First-principles data

[AM05] Ca6NbO8 (No. 139), neutral interstitial C, supercell size: 30 atoms, reference: pure elements (remark: doubtful: it includes the strain energy of another functional's geometry): E_form = 1.38 eV